{"formula": "Ta2AsP", "sg": "Imm2", "case": "under biaxial strain of -2% in the (001) plane", "xc": "rSCAN", "density of states within about 0.2 eV of the Fermi level [states/eV per atom]": 0.117, "energy relative to the unstrained cell [meV/atom]": 16.39, "mean in-plane stress, positive in tension [GPa]": -7.954}
{"formula": "PdIn", "sg": "P-3m1", "xc": "r²SCAN", "density of states within about 0.2 eV of the Fermi level [states/eV per atom]": 0.376}
{"formula": "PtNiSi2", "sg": "Pmc21", "case": "at p = 5 GPa", "xc": "GGA-PBE", "density of states within about 0.2 eV of the Fermi level [states/eV per atom]": 0.241}
{"formula": "Al3N2As", "sg": "P3m1", "case": "on the lattice of Al3N2P", "xc": "LDA+SOC", "density of states within about 0.2 eV of the Fermi level [states/eV per atom]": 0.172}
{"formula": "VC", "sg": "P-6m2", "case": "+2% biaxial strain in the (0001) plane", "xc": "WC", "density of states within about 0.2 eV of the Fermi level [states/eV per atom]": 0.704, "mean Fermi velocity [10⁵ m/s]": 2.707, "spin polarisation near the Fermi level [%]": -5.16, "largest spin moment on one atom [μB]": 0.641, "energy relative to the unstrained cell [meV/atom]": 11.64, "mean in-plane stress, positive in tension [GPa]": 10.05}
{"formula": "Cr3GaB4", "sg": "Pmmm", "xc": "r²SCAN", "density of states within about 0.2 eV of the Fermi level [states/eV per atom]": 0.467}
{"formula": "Ti3SeS2", "sg": "P-6m2", "case": "-1% uniaxial strain along [0001]", "xc": "GFN1-xTB (tight binding)", "density of states within about 0.2 eV of the Fermi level [states/eV per atom]": 2.626, "energy relative to the unstrained cell [meV/atom]": 1.469, "uniaxial stress, positive in tension [GPa]": -1.194}
{"formula": "HfZrTi2Si4", "sg": "Pmmm", "case": "at p = 12 GPa", "xc": "PW91", "density of states within about 0.2 eV of the Fermi level [states/eV per atom]": 0.490}